Simulation summary

compound  symmetry  case  functional  remark  result
h-BN  P63/mmc  O on N's site next to Si on B's site, at the measured lattice, charge -1, spin 1/2, about C1 symmetry, nucleus: B with 3 N at 1.52 to 1.53 Å, 2.16 Å from the atom with the most spin  hybrid DFT (HSE06)  this charge is never the stable one  boron-11 quadrupole coupling constant (QCC) 0.53 MHz; electric field gradient asymmetry parameter 0.16; ∫(ρ↑ − ρ↓) dV over the atom's Voronoi cell 0.128 electrons; N_s↑ − N_s↓ in the atom's PAW sphere 0.014 electrons; site-projected net spin of p character (PAW sphere) 0.058 electrons
AlN  -  pair made of aluminum-site boron and a nitrogen interstitial, charge 0, spin 1/2, about Cs symmetry, nucleus: B with 4 N at 1.51 to 1.64 Å, part of the defect, 1.51 Å from the atom with the most spin  r2SCAN on HSE06 geometries  -  boron-11 quadrupole coupling constant (QCC) -0.51 MHz; ∫(ρ↑ − ρ↓) dV over the atom's Voronoi cell -0.005 electrons